Simulation summary

C replacing Si near the SiO2/4H-SiC interfaces on both polar faces (model 3), interface 1, 4H-SiC (0001) (Si face)/amorphous SiO2, d = 5.1 Å into the SiO2, site bonded to 4 O atoms by HISS (remark: one site in one model; one charge is only metastable; includes a wider rearrangement of the stack; its depth differs with its charge; the same calculation in HSE06 missed its lab check) => transition level above valence band of 4H-SiC (-1/-2) 4.52 eV